At the PET-OMat-S (machine-learned potential) level, intermetallic Sc<sub>6</sub>Co<sub>3</sub>NiZn<sub>2</sub> [I4mm, No. 107] shows a bulk modulus of 93 GPa.
At the PET-OMat-S (machine-learned potential) level, GaAl<sub>5</sub>As<sub>5</sub>Sb [P3m1, No. 156] shows a bulk modulus of 62 GPa.
At the PBEsol level, intermetallic Co<sub>4</sub>Ni<sub>2</sub>Al<sub>5</sub>In [I4/mmm, No. 139] shows a bulk modulus of 178 GPa.
According to rigid-ion Morse (force field), ordered Mg<sub>0.2</sub>Zn<sub>0.8</sub>O [C2/m, No. 12] has a bulk modulus of 186 GPa.
At the LDA level, ZrIrP (zirconium iridium phosphide) [F-43m, No. 216] shows a bulk modulus of 193 GPa.
According to PET-OMat-S (machine-learned potential), Al<sub>2</sub>NP [Pmc2<sub>1</sub>, No. 26] has a bulk modulus of 120 GPa.
According to PBEsol, Mg2AuAg [P4/mmm] has a bulk modulus of 83 GPa.
At the PBEsol level, Cd2PbO4 [C2/m] shows a bulk modulus of 72 GPa.